Ag (Fm-3m), Ni substituting for Ag at the (111) coherent twin boundary by DFT-r2SCAN -> Bader charge of Ni (on the site nearest the fault plane) 0.05 e, distance from Ni to its nearest atom (on the site nearest the fault plane) 2.839 Å, Bader charge of Ni (far from the fault) 0.06 e, distance from Ni to its nearest atom (far from the fault) 2.836 Å, relaxation volume (far from the fault) -7.2 Å³
clean (110) surface of NiAl, Ga atom (bonded to 3 Cl, and to Ni of the surface) of intact adsorbed GaCl3, coverage 1.08 per nm² by r2SCAN+rVV10 (remark: at best metastable, as a reacted form is lower) -> shortest bond length Ga-Cl 2.14 Å, longest bond length Ga-Cl 2.40 Å, bond length Ga-Ni (to the surface) 2.28 Å, height above the adsorbate-free surface's top heavy atom 2.1 Å
F in place of one Si atom 4.4 Å below the Si-terminated tetragonal WSi2(112) surface by RPBE on rescaled rev-vdW-DF2 geometries (remark: the same calculation in rev-vdW-DF2 missed its lab check on pure metals) -> substitution energy (F taken from gaseous HF minus ½ H2, Si returned to solid Si) 3.75 eV
α-quartz SiO2 (P3_221), B_Si–Cu_i complex, charge +1, C1 symmetry, local vibrational mode: the 2nd highest of 3, mostly of atoms other than the defect's B, in a phonon gap by PBEsol at r2SCAN's lattice (remark: its lab check passed, but had no case like this) -> harmonic wavenumber 931 cm-1
F_i defect in amorphous In-Ga oxide, cation ratio In:Ga = 3:1, at a site where it rests at charge -1 as a fluoride ion, with F bonded to In at 2.09 Å, In at 2.34 Å, In at 2.37 Å, Fermi level at the conduction band minimum, against ½F2 by DFT-HSE06 (remark: a learned potential made the glass; not checked against measurements; one site in one model; includes a lasting rearrangement of the glass) -> formation energy (charge -1) -2.86 eV
electron-impact fragmentation of Ru(NH2)3 gas into the positive ion Ru(NH2)2⁺ and the negative ion NH2⁻ by PBE0-D3(BJ)//ωB97X-D3(BJ) (remark: not checked against measurements) -> thermochemical threshold energy at 0 K 10.02 eV
amorphous InGaZnO4, Ga atom (bonded to 4 O; 3.96 Å from the defect) at interstitial H (charge +1; as a hydroxyl; nearest metals In at 2.4 Å, Zn at 2.5 Å, Zn at 2.6 Å, In at 2.6 Å and Ga at 2.7 Å) by HSE06 on r2SCAN geometries (remark: such values missed their lab check; a learned potential made the glass) -> quadrupole coupling C_Q of ⁷¹Ga -20.1 MHz
polar orthorhombic ZrO2 with Te substituting for 6.25% of the cations, stress-free, one quasi-random Zr30Te2O64 cell, uniform polarization reversal through the tetragonal structure by r2SCAN+rVV10 (remark: this method missed its lab check; real films switch at far lower fields) -> intrinsic coercive field from the path's steepest slope (forward) 16.9 MV/cm, intrinsic coercive field from the path's steepest slope (backward) 17.7 MV/cm
clean Cu(111), reaction C6H13S* → C6H13* + S* at a full inhibitor layer of hexanethiol (bound by HexSH → C6H13S* + ½ H2; 6.1 per nm²), 1.48 nm² cell by optB88-vdW//r2SCAN+rVV10 (remark: r2SCAN+rVV10 missed its lab check on layers' densities and losses; the products may lie far above their lowest places) -> reaction energy (to the adsorbed products) 1.26 eV
H/GaN(0001), reaction Mg(C5H5)2(g) + H* → MgC5H5* + C5H6(g) (exchange with a surface group; the molecule's C atom bonds to the surface group's H atom, and the rest of the molecule stays on the surface) at a surface Ga atom, H on three top atoms in four, 1.05 nm² cell by transition-state theory on ωB97M-V//r2SCAN+rVV10 (remark: not checked against measurements; crowded by its periodic images; other bonds change too; the products lie above the transition state) -> log10 of the rate constant of crossing the barrier in s⁻¹ (from the adsorbed state, 700 °C) 4.2, log10 of the rate constant of crossing the barrier in s⁻¹ (from the adsorbed state, 900 °C) 5.6, log10 of the rate constant of crossing the barrier in s⁻¹ (from the adsorbed state, 1100 °C) 6.6
the aqueous cleavage of the Si-Ge bond of SiH2(GeH3)-GeH3 (a cluster model of SiGe) by two HF, 3 further explicit waters, etchant at 1 mol/L, its parts already together, direct path with no adduct by LC-ωPBE-D3(BJ)/SMD//B3LYP-D4 (remark: this method missed its lab check; ωB97M-V's barriers for Ge and SiGe are far above those from measured etch rates) -> Gibbs energy barrier at 25 °C (largest rise from the reactants or any minimum reached first) 123.8 kJ/mol, log10 of the Eyring rate per bond in s⁻¹ (25 °C, 1 mol/L of preassociated etchant) -8.9
beta-Si3N4, point defect Ag_Si, net spin 1 μB at charge -2 and 0 μB at charge -3 by DFT-HSE06 -> mass-weighted displacement ΔQ between the charge states (-2/-3) 1.90 amu^½ Å, largest displacement of an atom between the charge states (-2/-3) 0.17 Å
low-k OSG hydrolysis in water with NH3 assisting (cluster Si(OSiH3)3-CH3, Si-C bond broken), 3 further explicit waters, etchant at 1 mol/L, associative path by ωB97M-V/SMD//B3LYP-D4 (remark: this method missed its lab check) -> Gibbs energy of the reactant complex relative to the separated reactants (25 °C) 34.3 kJ/mol, Gibbs energy of the first transition state relative to the separated reactants (Si-O forms and H transfer, 25 °C) 69.9 kJ/mol, Gibbs energy of the intermediate relative to the separated reactants (adduct, 25 °C) 58.8 kJ/mol, Gibbs energy of the second transition state relative to the separated reactants (Si-C breaks and H transfer, 25 °C) 169.9 kJ/mol, Gibbs energy of the product complex relative to the separated reactants (25 °C) -70.2 kJ/mol
Zn at the coincidence interface of Cu(111) with N-terminated WC-type TaN(0001), one solute atom per 0.66 nm², matched at 4:3 surface cells, rotated by 30°, TaN strained by -0.6% and -0.6% by RPBE (remark: the same calculation in r2SCAN missed its lab check; an idealized interface, with no sites tried inside the TaN; the fracture surfaces are metastable) -> Rice-Wang change in the work of separation per solute atom (negative if embrittling) (solute on the TaN fracture surface) 0.48 eV
adsorbed RuO4 on a fluorinated monoclinic HfO2 (-111) surface carrying 18.3 F atoms per nm², coverage 0.76 per nm², intact by r2SCAN+rVV10 (remark: not checked against measurements; the surface is metastable, as it has a lower form; a bond of the surface opens) -> adsorption energy (negative if bound) -0.70 eV
N interstitial inside the layer of free-standing monolayer 2H-MoS2 by DFT-HSE06 (remark: the same atoms are lower as another defect; not checked against measurements) -> formation energy when neutral (from N2 gas) 4.26 eV
the gas-phase dissociative electron attachment e⁻ + MoCp(OMe)2 → MoCp(OMe)⁻ + OCH3 by ωB97M-V//ωB97X-D3(BJ) (remark: not checked against measurements) -> thermochemical threshold energy at 0 K 2.86 eV
the aqueous cleavage of the Ge-O bond of Ge(OH)3-OGe(OH)3 (a cluster model of GeO2) by acetic acid, 3 further explicit waters, etchant at 1 mol/L, associative path by ωB97M-V/SMD//B3LYP-D4 (remark: this method missed its lab check) -> gas-phase electronic part of the Gibbs energy barrier at 25 °C -21.5 kJ/mol, continuum solvation part of the Gibbs energy barrier at 25 °C -11.8 kJ/mol, zero-point part of the Gibbs energy barrier at 25 °C 15.1 kJ/mol, thermal enthalpy part of the Gibbs energy barrier at 25 °C -8.5 kJ/mol, entropic (-TΔS) part of the Gibbs energy barrier at 25 °C 75.2 kJ/mol
loss of one I atom from adsorbed ScI3 to the Al/Sc-terminated Al3Sc(111) surface, leaving ScI2* and I* by optB88-vdW//rev-vdW-DF2 (remark: this method puts whole depositions too far uphill) -> reaction energy (each species adsorbed separately) 0.68 eV
bare monoclinic ZrO2(-111), surface O atom (bonded to 3 Zr, and to Si of the adsorbate; 0.2 Å below the adsorbate-free surface's top heavy atom) beside reacted Si2Cl6 (split into Cl4Si2 (on O and Zr) and 2 × Cl (on Zr)), coverage 0.75 per nm² by r2SCAN+rVV10 (remark: other products may be lower) -> shortest bond length O-Zr 2.25 Å, longest bond length O-Zr 2.52 Å, bond length O-Si (to the adsorbate) 1.64 Å
Mo (Im-3m), C–C interstitial–interstitial complex, 108-site supercell, 1.48 Å apart, sharing no host neighbours, each C beside 4 Mo by PBEsol on rescaled r2SCAN geometries (remark: not checked against measurements; the interaction reaches far, so further shells and periodic images may matter) -> binding energy (positive if they attract) -1.753 eV
gaseous Si(OH)2(OEt)2, name: diethoxydihydroxysilane by PBE0-D3(BJ)//ωB97X-D3(BJ) (remark: not checked against measurements) -> vertical ionization energy 9.93 eV, adiabatic ionization energy 9.27 eV
the reaction Co(iPr-amd)2* → Co(CH3CH(CH2)NC(CH3)NCH(CH3)CH3)(iPr-amd)* + H* on Co(0001), iPr-amd: N,N'-diisopropylacetamidinate by r2SCAN+rVV10//rev-vdW-DF2 (remark: the same calculation in rev-vdW-DF2 missed its lab check; its magnetic state may differ from rev-vdW-DF2's; may be bound too weakly, as this method favours another spin) -> activation barrier from the adsorbed reactant 1.16 eV, energy of the transition state relative to the gas-phase reactant -1.95 eV
gas-phase dissociative electron attachment e⁻ + Mg(NH2)(NEtMe) → Mg(NEtMe) + NH2⁻ by CCSD(T)//ωB97X-D3(BJ) (remark: not checked against measurements) -> thermochemical threshold energy at 0 K 2.93 eV
PF3 on O-precovered Ru(0001) (9.8 O/nm²), 1.02 nm² cell by r2SCAN+rVV10//rev-vdW-DF2 (remark: the same calculation in rev-vdW-DF2 missed its lab check on clean surfaces) -> adsorption energy (negative if bound) -1.90 eV, change in adsorption energy from the clean surface (positive if weaker) 0.35 eV
dissociative electron attachment to gas-phase ZnBr yielding Br⁻ and Zn by ωB97M-V//ωB97X-D3(BJ) (remark: not checked against measurements) -> thermochemical threshold energy at 0 K -1.68 eV
gas-phase electron-impact dissociative ionization e + InF3(C2H4) → InF2(C2H4)⁺ + F + 2e by CCSD(T)//ωB97X-D3(BJ) (remark: not checked against measurements) -> thermochemical threshold energy at 0 K 12.50 eV
aqueous cleavage of the Sn-O bond of Sn(OH)3-OSn(OH)2CH3 (a cluster model of a tin-oxo resist) by H2O2 (keeping its O-O bond), 3 further explicit waters, etchant at 1 mol/L, a path on which the metal first binds the new group by ωB97M-V/SMD//B3LYP-D4 (remark: this method missed its lab check; includes the metal's uptake of water; the metal may hold too few waters; forms with a further bridge, which can be much lower, were left out) -> electronic energy of the product complex relative to the separated reactants -70.6 kJ/mol
Si (Fd-3m), ordered substitutional alloy with Ge occupying 1/32 of the Si sites, neutral Si31Ge cell of symmetry I-43m, in shear on (111) along [11-2], other stresses relaxed by DFT-r2SCAN -> strain normal to the plane (at 21% shear strain) 0.1 %, strain normal to the plane (at 24.5% shear strain) 0.0 %, strain normal to the plane (at 28% shear strain) -0.3 %, strain normal to the plane (at 31.5% shear strain) -0.6 %, strain normal to the plane (at 33.2% shear strain) -0.8 %, strain normal to the plane (at 34.1% shear strain) -0.9 %
OH-covered Al-terminated γ-TiAl(110), 1.37 nm² cell by rev-vdW-DF2 (remark: the surface itself rearranges; lies above a mixture of thinner and denser layers in rev-vdW-DF2) -> work function (4.4 per nm²) 3.23 eV, mean Bader charge per adsorbate (4.4 per nm²) -0.93 e, work function (6.6 per nm²) 3.10 eV, mean Bader charge per adsorbate (6.6 per nm²) -0.89 e
La-doped m-ZrO2 (P21/c), 6.25 cat% La, with 1.56% compensating O vacancies, clamped to the polar phase's (001) plane at +2% biaxial strain, in its own lowest orientation, one quasi-random Zr30La2O63 cell by r2SCAN+rVV10 -> effective coordination number of La 6.1, mean bond length of La 2.360 Å, effective coordination number of Zr 6.5, mean bond length of Zr 2.139 Å, effective coordination number of O 3.3, mean bond length of O 2.147 Å
SiO2 on Si(001), Si dangling bond (backed by three Si, a centre of the Pb family) near the interface, 0.9 Å into the Si from interface 1, total charge +1, reaction: Si-H + H in a bond of the channel → bare Si + H2 by DFT-HSE06 (remark: one path at one site in one model; the H2 is bound to the site; may include a change elsewhere in the stack; this method missed its lab check) -> forward barrier 1.29 eV, reverse barrier 0.45 eV, reaction energy (final less initial state) 0.84 eV